LDA predicts that v(P)^× (site 2 of 3) in Ga6NP5 (C222, #21) (24-atom host supercell, chemical potentials taken from the elemental phases) has a formation enthalpy of 2.88 eV.
r2SCAN+rVV10 predicts that v(Pt)^× (next to 2 Ni and 7 Y) in NiPt2Y3 (P2_1/m, #11) (24-atom host supercell, chemical potentials taken from the elemental phases) has a formation enthalpy of 3.14 eV.
HSE06 predicts that v(Co)^× in CoFeRh2 (I-4m2, #119) (32-atom host supercell, chemical potentials taken from the elemental phases) (remark: doubtful: it includes the strain energy of another functional's geometry) has a formation enthalpy of 2.14 eV.
r2SCAN gives v(O)^× (site 1 of 2) in K2O4Zn3 (C2/c, #15) (36-atom host supercell, chemical potentials taken from the elemental phases) a formation enthalpy of 4.08 eV.
vdW-DF2 predicts that Ga(Sc)^× in GaIn3N6Sc2 (C2/m, #12) (36-atom host supercell, chemical potentials taken from the elemental phases) (remark: doubtful: it includes the strain energy of another functional's geometry) has a formation enthalpy of 4.31 eV.
r2SCAN gives v(P)^× in BiGa2P (I-42d, #122) (32-atom host supercell, chemical potentials taken from the elemental phases) a formation enthalpy of 3.13 eV.
PBEsol gives Na(Li)^× in LiNa3O5W (P-1, #2) (40-atom host supercell, chemical potentials taken from the elemental phases) a formation enthalpy of 0.85 eV.
PBEsol gives v(N)^× in AuCa2NNi (P4/mmm, #123) (30-atom host supercell, chemical potentials taken from the elemental phases) a formation enthalpy of 2.99 eV.